DFT results

Task: estimate the r2SCAN result for AuAsO3 [C2/m].
Answer: unit-cell edge length a 4.976 Å, b-axis lattice constant 8.407 Å, lattice parameter c 6.325 Å, density 8.292 g/cm^3, mean nearest-neighbour distance 1.884 Å and lattice parameter β (conventional cell) 104.5 °

Q: What does r2SCAN give for a Ga_Cu center (site 1 of 2) in kesterite-type Cu2ZnGeTe4 (1 in every 10 substituted)?
A: The unit-cell edge length a is 6.066 Å, the lattice parameter c is 12.08 Å, the average distance from the dopant site to its 4 nearest neighbors is 2.651 Å and the ΔV/V (per-atom volumes) is 2.174 %.

Task: estimate the r2SCAN result for P substituting for Sb (4-fold site) in Ba2Cu4AsSb3 [C222] (1 in 9).
Answer: unit-cell edge length a 6.519 Å, b-axis lattice constant 6.526 Å, lattice parameter c 10.50 Å, average distance from the dopant site to its 4 nearest neighbors 2.372 Å and ΔV/V (per-atom volumes) -1.866 %

Q: What does r2SCAN give for La6IrTe2 [P31m]?
A: The unit-cell edge length a is 8.854 Å and the lattice parameter c is 4.094 Å.

Q: What does r2SCAN give for Si substituting for Al (10-fold site) in ScV4Al8 [I4/mmm] (1 in 16)?
A: The unit-cell edge length a is 8.920 Å, the lattice parameter c is 5.190 Å, the average distance from the dopant site to its 10 nearest neighbors is 2.714 Å and the ΔV/V (per-atom volumes) is -1.225 %.

Task: estimate the HSE06 result for PbCdOCl2 [P21/c].
Answer: unit-cell edge length a 6.397 Å, b-axis lattice constant 12.34 Å, lattice parameter c 6.002 Å, density 5.724 g/cm^3, mean nearest-neighbour distance 2.358 Å and lattice parameter β (conventional cell) 95.32 °

Q: What does r2SCAN give for Sr5Ga2Al3Sn [P-6m2, No. 187]?
A: The unit-cell edge length a is 5.759 Å and the lattice parameter c is 10.74 Å.

Task: estimate the r2SCAN result for WPt5 [Cmmm, No. 65].
Answer: unit-cell edge length a 3.919 Å, b-axis lattice constant 11.78 Å and lattice parameter c 3.982 Å

Task: estimate the HSE06 result for a Te_Al center in rhombohedral BiAlO3 [R3c, No. 161] (1 in every 8 substituted).
Answer: unit-cell edge length a 5.507 Å, lattice parameter c 13.52 Å, average distance from the dopant site to its 6 nearest neighbors 2.273 Å and ΔV/V (per-atom volumes) 6.378 %

Task: estimate the rev-vdW-DF2 result for a Ta_V center in WVS4 [P-6m2, No. 187] (1 in every 4 substituted).
Answer: unit-cell edge length a 3.187 Å, lattice parameter c 12.15 Å, average distance from the dopant site to its 6 nearest neighbors 2.431 Å and ΔV/V (per-atom volumes) 1.838 %

Task: estimate the r2SCAN result for a Si_Sb center in Mo5Sb4 [I4/m, No. 87] (1 in every 12 substituted).
Answer: unit-cell edge length a 10.11 Å, lattice parameter c 3.417 Å, average distance from the dopant site to its 6 nearest neighbors 2.605 Å and ΔV/V (per-atom volumes) -2.001 %

Q: What does r2SCAN+rVV10 give for a substitutional vanadium impurity at the Se site (site 1 of 2) in ε-indium(II) selenide (1 in every 16 substituted)?
A: The unit-cell edge length a is 4.021 Å, the lattice parameter c is 16.30 Å, the average distance from the dopant site to its 3 nearest neighbors is 2.794 Å and the ΔV/V (per-atom volumes) is -3.112 %.

Task: estimate the r2SCAN result for a La_Y center (next to 2 Au and 4 Se) in Y5AuSe4 [I4/m, No. 87] (1 in every 20 substituted).
Answer: unit-cell edge length a 9.206 Å, lattice parameter c 5.838 Å, average distance from the dopant site to its 6 nearest neighbors 2.999 Å and ΔV/V (per-atom volumes) 0.882 %

Q: What does r2SCAN+D3(BJ) give for GaPSe4 [P-42c, No. 112]?
A: The unit-cell edge length a is 6.100 Å and the lattice parameter c is 8.889 Å.

Task: estimate the r2SCAN result for a Mg_In center in chalcopyrite copper indium selenide (1 in every 8 substituted).
Answer: unit-cell edge length a 5.775 Å, lattice parameter c 11.70 Å, average distance from the dopant site to its 4 nearest neighbors 2.570 Å and ΔV/V (per-atom volumes) -0.785 %

Q: What does r2SCAN give for MgNi2Sb [Fm-3m]?
A: The unit-cell edge length a is 6.110 Å.
As measured, it has a = 6.05 Å (L2_1).